{"formula": "MgNb3O8", "sg": "Cm, monoclinic", "case": "substitutional Cl on the O site (site 2 of 8), 12.5% Cl substitution", "xc": "DFT-HSE06", "electronic density of states near the Fermi level (within about 0.4 eV) [states/eV per atom]": 0.038}
{"formula": "ordered Mg3Si1.5Ge0.5", "sg": "Amm2, orthorhombic", "xc": "DFT-PBEsol", "electronic density of states near the Fermi level (within about 0.4 eV) [states/eV per atom]": 0.292, "formation energy referenced to the P4/mbm phases of Mg3Si2 and Mg3Ge2 [meV/atom]": 1.933}
{"formula": "Mo4GaTe4S4", "sg": "I-4m2, tetragonal", "xc": "DFT-r2SCAN", "electronic density of states near the Fermi level (within about 0.4 eV) [states/eV per atom]": 0.516, "degree of spin polarisation around E_F [%]": -23.19, "highest spin magnetic moment among all atomic sites [μB]": 0.218}
{"formula": "HfW3C4", "sg": "P-1, triclinic", "xc": "SCAN+rVV10", "electronic density of states near the Fermi level (within about 0.4 eV) [states/eV per atom]": 0.336}
{"formula": "Zr2Mo3Si4", "sg": "P21/c, monoclinic", "xc": "OFR2", "electronic density of states near the Fermi level (within about 0.4 eV) [states/eV per atom]": 0.582}
{"formula": "Y3Pt2Ni", "sg": "P21/m, monoclinic", "case": "substitutional Sc on the Y site (next to 1 Ni and 6 Pt), site fraction 1/12", "xc": "DFT-HSE06", "electronic density of states near the Fermi level (within about 0.4 eV) [states/eV per atom]": 0.513}
{"formula": "Ni3In", "sg": "Pm-3m", "xc": "TM", "electronic density of states near the Fermi level (within about 0.4 eV) [states/eV per atom]": 0.900, "degree of spin polarisation around E_F [%]": -38.40, "highest spin magnetic moment among all atomic sites [μB]": 0.298}
{"formula": "MoPt2Cu", "sg": "P4/mmm, tetragonal", "case": "substitutional W on the Mo site, site fraction 1/8", "xc": "DFT-r2SCAN", "electronic density of states near the Fermi level (within about 0.4 eV) [states/eV per atom]": 0.566}
{"formula": "Y3Zn", "sg": "P4/mmm, tetragonal", "xc": "vdW-DF2", "electronic density of states near the Fermi level (within about 0.4 eV) [states/eV per atom]": 1.323}
{"formula": "Ag2TeSe4", "sg": "Pbam", "case": "As substituting for Se (2-fold site), 1 in 16", "xc": "DFT-PBEsol", "electronic density of states near the Fermi level (within about 0.4 eV) [states/eV per atom]": 0.404}
{"formula": "full-Heusler Co2MnGa", "case": "substitutional Pb on the Mn site, site fraction 1/8", "xc": "r2SCAN+rVV10", "electronic density of states near the Fermi level (within about 0.4 eV) [states/eV per atom]": 0.718, "degree of spin polarisation around E_F [%]": -0.37, "cell spin magnetic moment [μB]": 34.63, "highest spin magnetic moment among all atomic sites [μB]": 3.175}
{"formula": "Pt13Ag3", "sg": "Amm2", "case": "In substituting for Ag (next to 1 Ag and 11 Pt), 1 in 6", "xc": "DFT-PBEsol", "electronic density of states near the Fermi level (within about 0.4 eV) [states/eV per atom]": 1.150}
{"formula": "LaPd6Te2", "sg": "Cm, monoclinic", "xc": "HISS", "electronic density of states near the Fermi level (within about 0.4 eV) [states/eV per atom]": 0.365}
{"formula": "Ga2B5N6P", "sg": "R3m, rhombohedral", "case": "substitutional C on the N site (site 1 of 6), 16.7% C substitution", "xc": "MS-PBEl", "electronic density of states near the Fermi level (within about 0.4 eV) [states/eV per atom]": 0.115}
{"formula": "Pd5S", "sg": "P-1, triclinic", "xc": "DFT-PBEsol", "electronic density of states near the Fermi level (within about 0.4 eV) [states/eV per atom]": 0.864, "Voigt–Reuss–Hill shear modulus [GPa]": 45.94, "isotropic Young's modulus in the Voigt–Reuss–Hill (VRH) scheme [GPa]": 127.0, "Poisson's ratio from the Hill-averaged bulk and shear moduli": 0.382, "isotropic aggregate V_P [km/s]": 4.720, "transverse acoustic velocity v_T in polycrystalline form [km/s]": 2.060}
{"formula": "PdAu2Sn2", "sg": "C2/c", "case": "neutral Sn-on-Pd antisite, 30-atom cell", "xc": "DFT-HSE06", "electronic density of states near the Fermi level (within about 0.4 eV) [states/eV per atom]": 0.301}
{"formula": "TiCu3Zn4", "sg": "P4/mmm, tetragonal", "case": "substitutional Mn on the Cu site (site 2 of 3), site fraction 1/12", "xc": "HISS", "electronic density of states near the Fermi level (within about 0.4 eV) [states/eV per atom]": 0.311}
{"formula": "Sc3NbPd12", "sg": "P4/mmm, tetragonal", "case": "neutral Sc on the Pd site (site 1 of 5), simulation box of 32 atoms", "xc": "r2SCAN+D3(BJ)-ATM", "electronic density of states near the Fermi level (within about 0.4 eV) [states/eV per atom]": 0.363}
{"formula": "Nb", "case": "substitutional Cr impurity, site fraction 1/32", "xc": "DFT-PBEsol", "electronic density of states near the Fermi level (within about 0.4 eV) [states/eV per atom]": 1.378}
{"formula": "WAl3", "sg": "Pmm2", "case": "Mo substituting for W, 1 in 8", "xc": "DFT-PBEsol", "electronic density of states near the Fermi level (within about 0.4 eV) [states/eV per atom]": 0.350}
{"formula": "Co2Si", "sg": "Pnma", "case": "Zn substituting for Co (site 2 of 2), 1 in 16", "xc": "DFT-r2SCAN", "electronic density of states near the Fermi level (within about 0.4 eV) [states/eV per atom]": 0.554, "degree of spin polarisation around E_F [%]": -27.02, "cell spin magnetic moment [μB]": 10.45, "highest spin magnetic moment among all atomic sites [μB]": 1.193}
{"formula": "Rh5Ge7", "sg": "I4mm", "case": "Pb substituting for Ge (site 1 of 3), 1 in 21", "xc": "DFT-r2SCAN", "electronic density of states near the Fermi level (within about 0.4 eV) [states/eV per atom]": 0.388}
{"formula": "V5Al", "sg": "C2/m, monoclinic", "case": "substitutional Mo on the vanadium site (site 1 of 3), site fraction 1/20", "xc": "DFT-PBEsol", "electronic density of states near the Fermi level (within about 0.4 eV) [states/eV per atom]": 1.084}
{"formula": "1T-TaS2", "sg": "P-3m1, trigonal", "case": "substitutional Pb on the Ta site, site fraction 1/18", "xc": "r2SCAN+rVV10", "remark": "doubtful: the cells may differ in a second way, such as a distortion that only some of them made, so their differences needn't come from the stated change", "electronic density of states near the Fermi level (within about 0.4 eV) [states/eV per atom]": 0.410}